DFT results

orthorhombic Pt3RhV12 (Pmmm) / r²SCAN / average Bader volume of V: 10.9 Å3 / average Bader volume of Rh: 20.6 Å3 / average Bader volume of Pt: 22.5 Å3
monoclinic Mo3O12Rb2Zr (C2/c) / HSE / theoretical band gap: 5.07 eV